Simulation summary

Compound & Space group & Case & Theory & Remark & Result \\
\hline
ScBi2BO6 & R3 & - & DFT-PBE & - & calculated VBM–CBM gap 2.99 eV \\
ordered In0.5GaAl0.5O3 & #146 & +0.5% uniaxial deformation along [1-100] & SCAN & doubtful & hole eff. mass (directional harmonic avg.) 2.674 mₑ \\
Cu2CN2 & #139 & -2.25% equibiaxial strain in (100), other strain components zero & DFT-PBEsol & - & average nearest-neighbor distance ⟨dNN⟩ 1.559 Å; shortest bond length from N to its first coordination sphere 1.237 Å; distance from nitrogen to the furthest atom in its first coordination sphere 1.237 Å \\
TaCrC2 & #123 & - & DFT-r2SCAN & - & c12 175.6 GPa; c13 101.7 GPa; c33 683.9 GPa; c44 162.2 GPa; maximum site-projected spin moment 2.291 μB \\
SnGe2SiO8 & Cmmm & -1% uniaxial strain along [100] & DFT (LDA) & - & V/N 9.5 Å^3/atom \\
Ba2Ni5Ge4 & #12 & (010) in-plane biaxial strain of -1.6% & PET-OMat-S (machine-learned potential) & - & strain energy 4.498 meV/atom; average of the two in-plane principal stresses (tension taken as positive) -2.383 GPa \\
ordered NiS0.5Se0.5 & #166 & - & TPSS & - & E_form -0.15 eV/atom \\
TaTi2Si6 & #21 & using the TaTi2Al6 cell parameters & DFT-r2SCAN & - & average nearest-neighbor distance ⟨dNN⟩ 2.707 Å; mean distance between the Si site and its first-shell neighbors 2.929 Å \\
CdZnO2 & R3m & +1% uniaxial strain along [0001] & DFT-PBE & - & strain energy 0.584 meV/atom; uniaxial stress (+ tensile, − compressive) 1.364 GPa \\
ordered Sc0.8Ga0.2N & #160 & - & DFT (LDA) & - & hole eff. mass (directional harmonic avg.) 2.156 mₑ \\
Pb2Si3CGe4 & #160 & - & DFT-PBEsol & - & lattice parameter a 3.928 Å; lattice parameter c 50.19 Å; ρ 5.951 g/cm3; average nearest-neighbor distance ⟨dNN⟩ 2.327 Å; shortest bond length from Ge to its first coordination sphere 2.372 Å; distance from germanium to the furthest atom in its first coordination sphere 2.632 Å \\
ordered In0.75Ga0.25As0.5Sb0.5 & #8 & (010) in-plane biaxial strain of +1.2% & DFT (LDA) & - & V/N 29.6 Å^3/atom \\